DFT results

DFT (PBEsol) run on Ag at the W Σ3 (111) symmetric tilt GB with [1-10] tilt axis (bcc), one solute atom per 0.70 nm² (remark: the same calculation in r2SCAN missed its lab check) finished: minimum segregation energy over all sites, relative to a substitutional site in bulk W (negative if bound) = -1.28 eV